[HSE06] tetragonal BaPdSn₃ (I4mm), (100)-oriented surface, slab thickness = 9.8 Å: electron work function = 3.8 eV
[r2SCAN] alpha-PbO2-type GeO2 (Pbcn), Ta substituting for Ge, 6.25% Ta: unit-cell edge length a = 4.371 Å, lattice constant b = 5.369 Å, c lattice constant = 4.816 Å, mean distance between the dopant and its 6 nearest neighbours = 1.981 Å, ΔV_atom/V_atom = 3.203 %
[r²SCAN+D3(BJ)] rhombohedral AlPSe₃ (R3), ultrathin sheet, 1-layer-thick film: formation energy per atom = -0.4 eV atom⁻¹
[LDA] rorisite (CaFCl) (P4/nmm): calculated largest energy gap near the Fermi level = 5.632 eV, calculated energy of the lowest unoccupied state relative to the highest occupied state = 5.632 eV
[r2SCAN] monoclinic Cs₂AuCuSe₂ (C2/m), (010)-oriented surface, slab thickness = 5.4 Å: electron affinity = 0.5 eV
[HSE06] orthorhombic MgCdZn₃Te₅ (Imm2), (100)-oriented surface, slab thickness = 6.6 Å: calculated electronic band gap = 2.4 eV
[HSE06] hexagonal Mg₃Ga (P6̄m2), (112̄0)-oriented surface, slab thickness = 7.9 Å (remark: doubtful: it includes the strain energy of another functional's geometry): surface formation energy = 0.7 J m⁻²
[r2SCAN] triclinic Nb₂W₂S₇Se (P1), Se_{W}× center (next to 5 S and 1 Se), cell size N_atoms = 24: near-Fermi-level density of states (DOS, window half-width ≈ 0.4 eV) = 0.319 states/eV per atom